Relaxed structures from a DFT study of Ruddlesden-Popper Sr5Ti4O13 with 1 K for Sr and 1 Ta for Ti in 2 formula units; lowest arrangement found, stress-free

They can include metastable forms, forms that only their symmetry keeps from distorting, and reference structures, such as a clean host or a free molecule. Many lattices were held, and may come from another functional. Learned potentials proposed many of the starting structures, and made any amorphous part.

A crystal, started in the Ruddlesden–Popper n = 4 structure (KSr9TaTi7O26), loosely relaxed in PBEsol with the lattice free:
{"group": "C2", "cell": {"a": 5.494, "b": 36.366, "c": 5.494, "beta": 90.0}, "sites": [["K", "2a", 0, 0.2821, 0], ["O", "2a", 0, 0.1049, 0], ["O", "2a", 0, 0.2125, 0], ["O", "2a", 0, 0.7783, 0], ["O", "2a", 0, 0.8883, 0], ["O", "2a", 0, 0.9968, 0], ["O", "2b", 0, 0.2784, 0.5], ["O", "2b", 0, 0.3885, 0.5], ["O", "2b", 0, 0.4982, 0.5], ["O", "2b", 0, 0.6052, 0.5], ["O", "2b", 0, 0.7144, 0.5], ["O", "4c", 0.2018, 0.5511, 0.7961], ["O", "4c", 0.2039, 0.0511, 0.7018], ["O", "4c", 0.2413, 0.4428, 0.2414], ["O", "4c", 0.2413, 0.9428, 0.2588], ["O", "4c", 0.2415, 0.6593, 0.2419], ["O", "4c", 0.2418, 0.1593, 0.2585], ["O", "4c", 0.2455, 0.8346, 0.7454], ["O", "4c", 0.2466, 0.8346, 0.2535], ["Sr", "2a", 0, 0.3837, 0], ["Sr", "2a", 0, 0.4916, 0], ["Sr", "2a", 0, 0.6072, 0], ["Sr", "2a", 0, 0.71, 0], ["Sr", "2b", 0, 0.1072, 0.5], ["Sr", "2b", 0, 0.21, 0.5], ["Sr", "2b", 0, 0.7836, 0.5], ["Sr", "2b", 0, 0.8849, 0.5], ["Sr", "2b", 0, 0.9917, 0.5], ["Ta", "2a", 0, 0.0503, 0], ["Ti", "2a", 0, 0.162, 0], ["Ti", "2a", 0, 0.829, 0], ["Ti", "2a", 0, 0.9383, 0], ["Ti", "2b", 0, 0.3291, 0.5], ["Ti", "2b", 0, 0.4386, 0.5], ["Ti", "2b", 0, 0.5493, 0.5], ["Ti", "2b", 0, 0.6601, 0.5]]}

A crystal, started in the Ruddlesden–Popper n = 4 structure (1 K, 26 O, 9 Sr, 1 Ta and 7 Ti atoms), loosely relaxed in PBEsol with the lattice free:
44
Lattice="3.9054 3.9047 0.0033 3.9015 -3.9008 -0.0066 -1.945 -1.9752 -18.0202" pbc="T T T"
Sr -0.011 -3.904 -18.007
Sr 3.884 -3.907 -18.008
O -1.864 -1.923 -18.018
O 3.924 -2.111 -16.144
Ti 1.921 -1.932 -16.07
O 2.092 -0.033 -16.142
O 1.842 -3.944 -16.008
O 0.012 -1.864 -16.007
Ti 5.819 -1.94 -16.037
Sr 3.872 -3.893 -14.151
O 2.038 -1.924 -14.143
Sr 3.877 0.01 -14.143
O 1.904 1.837 -14.121
O 1.979 -3.944 -12.253
O -0.003 -2.001 -12.237
O 3.92 -1.952 -12.127
Ti 1.933 -1.945 -12.135
Ti 5.836 -1.947 -12.136
O 1.936 -0.021 -12.11
Sr 3.873 -3.912 -10.395
Sr 3.914 0.011 -10.379
O 1.912 -2.072 -10.282
O 2.013 1.979 -10.167
O 0.056 0.041 -7.863
K 1.952 -1.967 -7.776
O 3.868 -0.025 -7.823
Sr 1.956 1.922 -7.723
Ti 3.905 -0.01 -5.968
O 5.842 -0.173 -5.886
Ta 0 -0.011 -5.909
O 3.994 1.929 -5.858
O 3.802 -1.946 -5.775
O 1.966 0.141 -5.78
O -0.054 -0.062 -3.896
O 3.974 0.046 -3.881
Sr 1.941 -1.959 -3.83
Sr 5.855 -1.943 -3.827
O 4.035 -1.966 -2.005
O 1.955 -0.137 -2.011
Ti 3.881 0.016 -1.975
Ti 3.884 -3.882 -1.898
O 5.87 0.119 -1.884
O 3.788 1.947 -1.883
O 3.848 -0.082 0

A crystal, started in the Ruddlesden–Popper n = 4 structure (KSr9TaTi7O26), relaxed in PBEsol with the lattice free:
{"group": "C2", "cell": {"a": 5.495, "b": 36.295, "c": 5.496, "beta": 90.01}, "sites": [["K", "2b", 0, 0.7141, 0.5], ["O", "2a", 0, 0.2814, 0], ["O", "2a", 0, 0.3907, 0], ["O", "2a", 0, 0.4984, 0], ["O", "2a", 0, 0.6059, 0], ["O", "2a", 0, 0.7174, 0], ["O", "2b", 0, 0.1072, 0.5], ["O", "2b", 0, 0.2175, 0.5], ["O", "2b", 0, 0.7837, 0.5], ["O", "2b", 0, 0.891, 0.5], ["O", "2b", 0, 0.9987, 0.5], ["O", "4c", 0.2026, 0.5529, 0.7048], ["O", "4c", 0.2049, 0.0526, 0.7974], ["O", "4c", 0.23, 0.9445, 0.2308], ["O", "4c", 0.2308, 0.4445, 0.2701], ["O", "4c", 0.2421, 0.3368, 0.7432], ["O", "4c", 0.2432, 0.8368, 0.7579], ["O", "4c", 0.2439, 0.1613, 0.2436], ["O", "4c", 0.2485, 0.1612, 0.7518], ["Sr", "2a", 0, 0.1117, 0], ["Sr", "2a", 0, 0.2126, 0], ["Sr", "2a", 0, 0.7865, 0], ["Sr", "2a", 0, 0.8904, 0], ["Sr", "2a", 0, 0.9963, 0], ["Sr", "2b", 0, 0.2866, 0.5], ["Sr", "2b", 0, 0.3905, 0.5], ["Sr", "2b", 0, 0.4964, 0.5], ["Sr", "2b", 0, 0.6128, 0.5], ["Ta", "2b", 0, 0.0538, 0.5], ["Ti", "2a", 0, 0.3358, 0], ["Ti", "2a", 0, 0.4448, 0], ["Ti", "2a", 0, 0.5551, 0], ["Ti", "2a", 0, 0.6668, 0], ["Ti", "2b", 0, 0.1669, 0.5], ["Ti", "2b", 0, 0.8344, 0.5], ["Ti", "2b", 0, 0.9426, 0.5]]}

A crystal, started in the Ruddlesden–Popper n = 4 structure (KSr9TaTi7O26), relaxed in r2SCAN+rVV10 with the lattice free:
{"group": "C2", "cell": {"a": 5.504, "b": 36.35, "c": 5.505, "beta": 90.01}, "sites": [["K", "2b", 0, 0.7141, 0.5], ["O", "2a", 0, 0.2816, 0], ["O", "2a", 0, 0.3907, 0], ["O", "2a", 0, 0.4985, 0], ["O", "2a", 0, 0.6058, 0], ["O", "2a", 0, 0.7173, 0], ["O", "2b", 0, 0.1071, 0.5], ["O", "2b", 0, 0.2174, 0.5], ["O", "2b", 0, 0.7838, 0.5], ["O", "2b", 0, 0.8911, 0.5], ["O", "2b", 0, 0.9988, 0.5], ["O", "4c", 0.2056, 0.5528, 0.7074], ["O", "4c", 0.2075, 0.0526, 0.7944], ["O", "4c", 0.2364, 0.9446, 0.2372], ["O", "4c", 0.2372, 0.4446, 0.2636], ["O", "4c", 0.2444, 0.1612, 0.2442], ["O", "4c", 0.2462, 0.3369, 0.7473], ["O", "4c", 0.2473, 0.8369, 0.7538], ["O", "4c", 0.2482, 0.1612, 0.752], ["Sr", "2a", 0, 0.1115, 0], ["Sr", "2a", 0, 0.2127, 0], ["Sr", "2a", 0, 0.7864, 0], ["Sr", "2a", 0, 0.8905, 0], ["Sr", "2a", 0, 0.9963, 0], ["Sr", "2b", 0, 0.2864, 0.5], ["Sr", "2b", 0, 0.3905, 0.5], ["Sr", "2b", 0, 0.4964, 0.5], ["Sr", "2b", 0, 0.6127, 0.5], ["Ta", "2b", 0, 0.0538, 0.5], ["Ti", "2a", 0, 0.3359, 0], ["Ti", "2a", 0, 0.4449, 0], ["Ti", "2a", 0, 0.555, 0], ["Ti", "2a", 0, 0.6667, 0], ["Ti", "2b", 0, 0.1668, 0.5], ["Ti", "2b", 0, 0.8345, 0.5], ["Ti", "2b", 0, 0.9426, 0.5]]}

A crystal, started in the Ruddlesden–Popper n = 4 structure (KSr9TaTi7O26), relaxed in LDA with the lattice free:
{"group": "C2", "cell": {"a": 5.442, "b": 35.943, "c": 5.443, "beta": 90.01}, "sites": [["K", "2b", 0, 0.714, 0.5], ["O", "2a", 0, 0.2813, 0], ["O", "2a", 0, 0.3907, 0], ["O", "2a", 0, 0.4987, 0], ["O", "2a", 0, 0.6062, 0], ["O", "2a", 0, 0.7176, 0], ["O", "2b", 0, 0.1076, 0.5], ["O", "2b", 0, 0.2179, 0.5], ["O", "2b", 0, 0.7834, 0.5], ["O", "2b", 0, 0.8908, 0.5], ["O", "2b", 0, 0.9987, 0.5], ["O", "4c", 0.199, 0.553, 0.7018], ["O", "4c", 0.2019, 0.0528, 0.8009], ["O", "4c", 0.2276, 0.9445, 0.2284], ["O", "4c", 0.2284, 0.4445, 0.2724], ["O", "4c", 0.2406, 0.3368, 0.7418], ["O", "4c", 0.2417, 0.8368, 0.7594], ["O", "4c", 0.2436, 0.1613, 0.2435], ["O", "4c", 0.2487, 0.1612, 0.7514], ["Sr", "2a", 0, 0.1119, 0], ["Sr", "2a", 0, 0.2127, 0], ["Sr", "2a", 0, 0.7862, 0], ["Sr", "2a", 0, 0.8902, 0], ["Sr", "2a", 0, 0.9962, 0], ["Sr", "2b", 0, 0.2863, 0.5], ["Sr", "2b", 0, 0.3902, 0.5], ["Sr", "2b", 0, 0.4963, 0.5], ["Sr", "2b", 0, 0.613, 0.5], ["Ta", "2b", 0, 0.054, 0.5], ["Ti", "2a", 0, 0.3355, 0], ["Ti", "2a", 0, 0.4446, 0], ["Ti", "2a", 0, 0.555, 0], ["Ti", "2a", 0, 0.6666, 0], ["Ti", "2b", 0, 0.1669, 0.5], ["Ti", "2b", 0, 0.8344, 0.5], ["Ti", "2b", 0, 0.9426, 0.5]]}
